At the HISS level, the (110) surface of Pt$_{4}$Mo$_{5}$ (I4/mmm) (5.9 Å thick film) (remark: doubtful: it includes the strain energy of another functional's geometry) shows a surface energy per unit area of 2.26 J m-2. At the LDA level, the (101) surface of BiSc$_{2}$O$_{2}$ (I4/mmm) (7.0 Å thick film) (remark: doubtful: it includes the strain energy of another functional's geometry) shows a surface energy per unit area of 1.07 J m-2. At the SevenNet-l3i5 (machine-learned potential) level, the (10$\bar{1}$0) surface of SnPd$_{5}$ (R32) (4.2 Å thick film) shows a surface energy per unit area of 1.41 J m-2. At the GAM level, the (001) surface of TiGe (Cmcm) (12.8 Å thick film) (remark: doubtful: it includes the strain energy of another functional's geometry) shows a surface energy per unit area of 1.50 J m-2. According to r2SCAN+SOC, the (10-10) surface of Y4AuCu2Zn (R-3m) (7.1 Å film) (remark: doubtful: it includes the strain energy of another functional's geometry) has a surface energy per unit area of 1.27 J m-2. At the MACE-MPA-0 (machine-learned potential) level, the (100) surface of BiInO$_{4}$ (Cmmm) (10.2 Å thick film) shows a surface energy per unit area of 0.95 J m-2. According to PET-MAD-S 1.6 (machine-learned potential), the (010) surface of Be$_{2}$MgSe$_{3}$ (Cc) (11.5 Å thick film) has a surface energy per unit area of 0.53 J m-2. According to PET-MAD-S 1.6 (machine-learned potential), the (11$\bar{2}$0) surface of ordered Ba$_{2}$Si$_{0.5}$Ge$_{0.5}$ (R$\bar{3}$m) (13.9 Å thick film) has a surface energy per unit area of 0.55 J m-2. According to r²SCAN, the (110) surface of CuAu$_{5}$ (P4/mmm) (4.0 Å thick film) has a surface energy per unit area of 1.18 J m-2. According to HISS, the (100) surface of CoTi$_{4}$ (I4/m) (14.0 Å thick film) (remark: doubtful: it includes the strain energy of another functional's geometry) has a surface energy per unit area of 2.34 J m-2. According to LDA, the (010) surface of BiSrO$_{2}$Br (P2$_{1}$/m) (6.4 Å thick film) (remark: doubtful: it includes the strain energy of another functional's geometry) has a surface energy per unit area of 0.62 J m-2. At the PBEsol level, the (001) surface of YZr5In6 (Immm) (20.0 Å film) shows a surface energy per unit area of 1.46 J m-2. At the PBEsol level, the (010) surface of Co$_{5}$Ir (Cm) (3.8 Å thick film) shows a surface energy per unit area of 3.02 J m-2. According to MACE-MPA-0+D3(BJ) (machine-learned potential), the (010) surface of Al$_{2}$NP (Cm) (5.2 Å thick film) has a surface energy per unit area of 1.47 J m-2. At the r²SCAN level, the (100) surface of Cu$_{3}$Ge (copper germanide) (I4/mmm) (14.7 Å thick film) shows a surface energy per unit area of 1.35 J m-2. According to r2SCAN+SOC, the (101) surface of Al$_{2}$NbTa$_{2}$ (P4/mbm) (12.4 Å thick film) (remark: doubtful: it includes the strain energy of another functional's geometry) has a surface energy per unit area of 2.61 J m-2.